Q: What does PBEsol give for Si [No. 227] (pure shear stress on the (111) plane in the [112̄] direction)?
A: The shear component of the Cauchy stress at an imposed shear strain of 21% is 6.36 GPa, the shear component of the Cauchy stress at an imposed shear strain of 24.5% is 6.58 GPa, the shear component of the Cauchy stress at an imposed shear strain of 28% is 6.68 GPa and the shear component of the Cauchy stress at an imposed shear strain of 31.5% is 6.50 GPa.